Calculated properties

The band of the torsion of OH bonded to Hf (mixed with the motion of the slab's own bonds; one mode per cell) at the reacting site before the step O-H* + Si(nPr)Cl3 → O-Si(nPr)Cl2* + HCl on hydroxylated m-HfO₂(1̄11) with 2.3 terminal and 2.3 bridging OH groups per nm² (in-plane cell area of 1.3 nm²) was studied in PBEsol (remark: such values missed their lab check in r2SCAN+rVV10; less sure, as it couples to atoms that were held), where its band position (harmonic approximation) equals 553 1/cm.
Cl:CdS in the wurtzite (P6₃mc) phase at [Cl] = 1.2×10²¹ cm⁻³ (6.25% of the S sites) (non-SOC calculation, ordered array of charge-neutral dopants, undoped r2SCAN+rVV10 cell parameters) was studied in TASK on r2SCAN geometries (remark: not checked against measurements), where its band velocity at the Fermi surface normalized to the undoped band's (corrected for the dopant array's band folding) equals 0.99, its unfolded spectral weight at the Fermi level equals 92 %, its fraction of the band's weight on chlorine at the Fermi surface equals 3.8 % and its replaced-atom character of the undoped band at the Fermi surface equals 3.0 %.
5-atom Mg cluster on clean Si(100), p(2×2) asymmetric-dimer reconstruction (lowest-energy structure found, unreacted with the surface) was studied in r2SCAN+rVV10 (remark: this method missed its lab check), where its E_form per atom (vs. bulk metal) equals -0.33 eV, its binding energy per atom relative to free atoms (positive = bound) equals 2.15 eV and its binding energy relative to separate adsorbed clusters of 3 and 2 atoms (positive if bound) equals 0.26 eV.
the insertion WOCl₄(g) + GeH₂(g) → WO(GeH₂Cl)Cl₃(g) was studied in ωB97X-D3(BJ), where its charge on the tungsten centre in the product by Hirshfeld partitioning equals 0.56 e and its charge on the germanium centre in the product by Hirshfeld partitioning equals 0.22 e.
The Siᵢ defect in ordered In₀.₂₅Al₀.₇₅As (space group P4̄3m) (atomically ordered alloy) was studied in G0W0 from r2SCAN + r2SCAN relaxation energies (remark: a lower state may be missing; not converged with the cell's size; not checked against measurements), where its charge-state transition level (2+/0) referenced to the VBM equals 1.07 eV.
Within r2SCAN ΔSCF on r2SCAN+rVV10 geometries, a Cl atom (bonded to C of the surface) of reacted BCl3 (split into BCl2 (on C) and Cl (on C)) on unpassivated diamond (100) 2×1 with symmetric dimers (surface coverage 0.99 nm⁻²) (remark: not checked against measurements; other products may be lower) is found to have a Cl 2p3/2 binding energy shift relative to Cl bonded to B in gas-phase BCl₃ of -1.74 eV, a Cl 2p3/2 CLS in the initial-state approximation, relative to Cl bonded to B in isolated BCl₃ molecules of 0.19 eV and a final-state effect on the Cl 2p3/2 core-electron binding energy shift from Cl bonded to B in gaseous BCl₃ of -1.93 eV.
In substituting for Si near the a-SiO₂/a-InGaZnO₄ interface (z = 5.8 Å into a-SiO₂ (z = 0 at interface 2), bonding neighbors: 4 O) was studied in HSE06 (remark: one site in one model; a metastable level; involves a charge at which the stack's own anions bond to each other; not converged with the cell's size; this method missed its lab check), where its thermodynamic charge-state transition energy (+1/0) measured from the valence band top of amorphous InGaZnO₄ equals 2.10 eV, its separation between the amorphous InGaZnO₄ conduction-band edge and the +1/0 trap level, EC − Et equals 0.52 eV, its thermodynamic charge-state transition energy (+1/0) measured from the valence band top of amorphous SiO₂ equals 2.88 eV and its separation between the amorphous SiO₂ conduction-band edge and the +1/0 trap level, EC − Et equals 4.59 eV.
A Ga atom (bonded to 4 O; 3.81 Å from the defect) at an O vacancy (charge 0; the missing O was bonded to 2 In and 1 Ga; nearest metals Ga at 1.6 Å, In at 2.0 Å, In at 2.3 Å, In at 3.6 Å and In at 3.7 Å) in amorphous In-Ga oxide (In:Ga = 1:1) was studied in LAK on r2SCAN geometries (remark: such values missed their lab check; a learned potential made the glass; the sign means little, as η is near 1), where its NQCC C_Q for Ga-71 equals -18.4 MHz.
Within harmonic transition-state theory on optB88-vdW//rev-vdW-DF2, the fragmentation Ta(CH₃)₂(NH)(a) → Ta(CH₃)₂(a) + NH(a) on (101̄1)-oriented ε-TaN with nitrogen termination (remark: the same calculation in rev-vdW-DF2 missed its lab check on barriers; the saddle has no imaginary mode on a rigid slab) is found to have a log₁₀ of the forward rate constant kf (s⁻¹) at 200 °C of 1.6, a log₁₀ of the forward rate constant kf (s⁻¹) at 300 °C of 3.5, a log₁₀ of the forward rate constant kf (s⁻¹) at 400 °C of 4.9 and a log10 of the reverse rate constant in s⁻¹ at 300 °C, per site at unit coverages of 8.1.
The recoil ejection of TiO from the surface of initially bare TiN(100), then modified (added O: 8.4 per nm²) (kick along the outward normal to the group TiO as a whole with ligands that it shared with its neighbours, which has 5 Ti-N and 1 O-Ti bonds to the surface and whose Ti lies 1.80 Å below the highest atom, 0.71 nm² cell at 0 K) was studied in RPBE on r2SCAN geometries (remark: not checked against measurements), where its frozen-geometry removal energy E_rem of neutral TiO equals 8.56 eV.
The (Hᵢ + N_P) complex in InP (charge 0, spin 1/2, about C3v symmetry, nucleus: P with 4 In at 2.56 to 2.57 Å, 8.77 Å from the atom with the most spin, mean of 6 alike) was studied in HSE06 (remark: the isotropic part lacks core polarization), where its ³¹P principal hyperfine coupling constant (smallest in magnitude) equals 5.05 MHz, its ³¹P principal hyperfine coupling constant (intermediate in magnitude) equals 5.12 MHz and its ³¹P principal hyperfine coupling constant (largest in magnitude) equals 6.64 MHz.
Within r2SCAN+rVV10, the reaction Si-O + NH3 → Si-NH2 + H-O of one molecule with one Si-O bond in densified a-SiO₂ (scissile bond of 1.63 Å chosen to give a low-energy product, attacked Si center 4-fold coordinated by O, departing O 2-fold by Si with a bond angle of 138°) (remark: barely checked against measurements; the glass is a bond-switching model; other bonds change too; probably about 0.2 eV too low, to judge by coupled cluster on molecules; includes the molecule's move from another atom, where it may react more easily) is found to have an activation barrier ΔE‡ referenced to the molecule's most stable precursor state at the bond of 0.83 eV.